Calculated properties

Crystal & Space group & System & Theory & Remark & Result \\
\hline
diamond cubic Si & - & pair made of a Ga substitutional and an interstitial F atom, charge 0, C1 symmetry, local vibrational mode: the only one, mainly a stretch of Si-F & PBEsol at r²SCAN's lattice & - & ω$_{harm}$ (64-site cell, 1 k-point) 682 cm-1 \\
(0001) surface of β-Si$_3$N$_4$ bearing 6.0 NH$_2$ and 6.0 NH per square nanometer & - & gain peak (mostly the C-H stretch of CH3 bonded to N) in the infrared difference spectrum (after less before, reacting groups only, field normal to the surface, 20 cm-1 line width) of the step N-H* + Hf(NEtMe)4 → N-Hf(NEtMe)3* + HNEtMe, 1.5 nm² surface cell & r²SCAN+rVV10 & such values missed their lab check in r2SCAN+rVV10; the product may have lower forms & band position (harmonic approximation) 2987 cm-1 \\
(0001)-oriented α-Al$_2$O$_3$ with a hydroxylated surface (15.3 bridging OH sites/nm²) & - & band of the O-H stretch of weakly hydrogen-bonded OH bonded to two Al (2 modes per cell) at the reacting site after the step O-H* + O-MoF5* → (O)2MoF4* + HF (earlier: MoF6 binds at O-H and loses F as HF), 1.4 nm² surface cell & r²SCAN+rVV10 & such values missed their lab check in r2SCAN+rVV10; the product may have lower forms & harmonic vibrational frequency (intensity-weighted average) 3795 cm-1; ν̃_harm with H replaced by ²H 2762 cm-1 \\
alpha-quartz SiO$_2$ & - & pair made of Al on the Si site and B on the Si site, charge -1, C1 symmetry, local vibrational mode: the only one, in a phonon gap & RPBE at r²SCAN's lattice & its lab check passed, but had no case like this; may lie within the host's longitudinal optical band & harmonic wavenumber ν̃ 850 cm-1 \\
gaseous TiH3⁻ & - & triplet, anion of: titanium trihydride & ωB97X-D3(BJ) & - & harmonic wavenumber of normal mode 1 of 6 in order of increasing frequency 353 cm-1; harmonic wavenumber of normal mode 2 of 6 in order of increasing frequency 486 cm-1; harmonic wavenumber of normal mode 3 of 6 in order of increasing frequency 514 cm-1; harmonic wavenumber of normal mode 4 of 6 in order of increasing frequency 1231 cm-1; harmonic wavenumber of normal mode 5 of 6 in order of increasing frequency 1249 cm-1; harmonic wavenumber of normal mode 6 of 6 in order of increasing frequency 1334 cm-1 \\
gaseous LaBr3⁻ & - & doublet, anion of: lanthanum tribromide & ωB97X-D3(BJ) & - & harmonic wavenumber of normal mode 1 of 6 in order of increasing frequency 6 cm-1; harmonic wavenumber of normal mode 2 of 6 in order of increasing frequency 37 cm-1; harmonic wavenumber of normal mode 3 of 6 in order of increasing frequency 43 cm-1; harmonic wavenumber of normal mode 4 of 6 in order of increasing frequency 170 cm-1; harmonic wavenumber of normal mode 5 of 6 in order of increasing frequency 216 cm-1; harmonic wavenumber of normal mode 6 of 6 in order of increasing frequency 217 cm-1 \\
OH-covered monoclinic HfO$_2$($\bar{1}$11) (2.3 terminal OH nm⁻², 2.3 bridging OH nm⁻²) & - & band of the C-C stretch of CH bonded to two C (mixed with the bend of CH bonded to two C; the highest in wavenumber of 3 such; 2 modes per cell) at the reacting site after the step OH* + aniline → NHPh* + H2O, 1.3 nm² surface cell & r²SCAN+rVV10 & such values missed their lab check in r2SCAN+rVV10; the product may have lower forms & harmonic vibrational frequency (intensity-weighted average) 1620 cm-1; ν̃_harm with H replaced by ²H 1585 cm-1 \\
4H-SiC & P63mc & C on Si's site next to interstitial C, 4H polytype, charge +2, Cs symmetry, local vibrational mode: the 3rd highest of 5 & PBEsol at r²SCAN's lattice & - & harmonic wavenumber ν̃ 1169 cm-1 \\
AlN(10$\bar{1}$0) fully covered with Al–NH$_2$ and N–H groups (one adsorbate per top-layer Al or N) & - & band of the antisymmetric C-H stretch of CH3 bonded to C (6 modes per cell) at the reacting site after the step N-H* + Hf(NEtMe)4 → N-Hf(NEtMe)3* + HNEtMe, 0.9 nm² surface cell & rev-vdW-DF2 & the product may have lower forms & harmonic vibrational frequency (intensity-weighted average) 3010 cm-1 \\
gaseous BeBr2⁺ & - & doublet, cation of: beryllium dibromide & ωB97X-D3(BJ) & - & harmonic wavenumber of normal mode 1 of 4 in order of increasing frequency 80 cm-1; harmonic wavenumber of normal mode 2 of 4 in order of increasing frequency 129 cm-1; harmonic wavenumber of normal mode 3 of 4 in order of increasing frequency 180 cm-1; harmonic wavenumber of normal mode 4 of 4 in order of increasing frequency 754 cm-1 \\
bixbyite In$_2$O$_3$ & Ia$\bar{3}$ & pair made of C on the O site and Zn on the In site, charge +3, C1 symmetry, local vibrational mode: the 3rd highest of 3, mainly a stretch of Zn-C & HSE06 at r²SCAN's lattice & its lab check passed, but had no case like this & harmonic wavenumber ν̃ 788 cm-1 \\
Ge(100)-(2×1) surface made up of H–Ge–Ge–OH dimers with all OH groups on one side of the row & - & gain peak (mostly the antisymmetric C-H stretch of CH3 bonded to N; the 2nd highest in wavenumber of 3 such) in the infrared difference spectrum (after less before, reacting groups only, field normal to the surface, 20 cm-1 line width) of the step O-H* + Hf(NMe2)4 → O-Hf(NMe2)3* + HNMe2, 1.3 nm² surface cell & r²SCAN+rVV10 & the product may have lower forms & band position (harmonic approximation) 3015 cm-1 \\
gaseous RuHF⁺ & - & quartet, cation of: fluorohydridoruthenium & ωB97X-D3(BJ) & - & harmonic wavenumber of normal mode 1 of 3 in order of increasing frequency 621 cm-1; harmonic wavenumber of normal mode 2 of 3 in order of increasing frequency 758 cm-1; harmonic wavenumber of normal mode 3 of 3 in order of increasing frequency 2214 cm-1 \\
zinc-blende InP & F-43m & P on In's site, charge +2, Td symmetry, local vibrational mode: the highest of 2 found about its light atoms, 3-fold degenerate & PBEsol at r²SCAN's lattice & further local modes may be missing & ω$_{harm}$ (64-site cell, 1 k-point) 373 cm-1 \\
gaseous SO2Cl & - & name: chlorodioxosulfur & ωB97X-D3(BJ) & - & harmonic wavenumber of normal mode 1 of 6 in order of increasing frequency 283 cm-1; harmonic wavenumber of normal mode 2 of 6 in order of increasing frequency 323 cm-1; harmonic wavenumber of normal mode 3 of 6 in order of increasing frequency 490 cm-1; harmonic wavenumber of normal mode 4 of 6 in order of increasing frequency 524 cm-1; harmonic wavenumber of normal mode 5 of 6 in order of increasing frequency 1163 cm-1; harmonic wavenumber of normal mode 6 of 6 in order of increasing frequency 1379 cm-1 \\
β-Ga2O3 & C2/m & interstitial O, charge 0, at a 3-fold site of O, C1 symmetry, local vibrational mode: the only one, mainly a stretch of O-O & HSE06 at r²SCAN's lattice & its lab check passed, but had no case like this & harmonic wavenumber ν̃ 1101 cm-1 \\
gaseous MgClI & - & name: chloroiodomagnesium & ωB97X-D3(BJ) & - & harmonic wavenumber of normal mode 1 of 4 in order of increasing frequency 97 cm-1; harmonic wavenumber of normal mode 2 of 4 in order of increasing frequency 97 cm-1; harmonic wavenumber of normal mode 3 of 4 in order of increasing frequency 230 cm-1; harmonic wavenumber of normal mode 4 of 4 in order of increasing frequency 576 cm-1 \\